First-principles data

We ran r²SCAN on LiNiSi2O6 in C2/c and found that its formation energy per atom is -2.39 eV per atom.
When Eu2NBr2 in P-3m1 is calculated with PBE, the formation energy per atom is -1.52 eV per atom.
We ran r²SCAN on Lu3CdN in Pm-3m and found that its formation energy per atom is -1.00 eV per atom.
We ran HSE06 on CsSnICl2 in Cm and found that its formation energy per atom is -1.35 eV per atom.
We ran r2SCAN+U+rVV10 on Mn7Br13 in P1 and found that its formation energy per atom is -1.12 eV per atom.
We ran r²SCAN on MnCr2O6 in Pnnm and found that its formation energy per atom is -2.12 eV per atom.
We ran r²SCAN on CaNi5Si3 in Cmcm and found that its formation energy per atom is -0.60 eV per atom.
We ran r2SCAN+rVV10 on InGaAl2P4 in I-42m and found that its formation energy per atom is -0.57 eV per atom.